Hf2ZrGeO8 (Pmm2)
functional: HSEsol
theoretical E_g (direct): 2.429 eV

ordered ZnS0.5Se0.5 (P3m1), +2% biaxial strain parallel to (0001)
functional: GW (G₀W₀@PBE)
theoretical E_g (direct): 2.395 eV